First-principles data

With rev-vdW-DF2, we obtain for CdGe₂SiTe₅ [P3m1, #156] ((0001) plane strained biaxially by -0.8%) an out-of-plane strain normal to (0001) of 1.550 %.
With DFT (LDA), we obtain for CdSn₃S₂Se₂ [R3̄m, #166] ((0001) plane strained biaxially by -1%) an out-of-plane strain normal to (0001) of 1.205 %.
With DFT-PBE, we obtain for 4H-germanium [P6₃/mmc, #194] ((0001) plane strained biaxially by +2.4%) an out-of-plane strain normal to (0001) of -0.865 %.
With PBE+D3(BJ), we obtain for Bi2Te3 [R-3m] (+2% biaxial strain in the (0001) plane) an out-of-plane strain normal to (0001) of -2.178 %.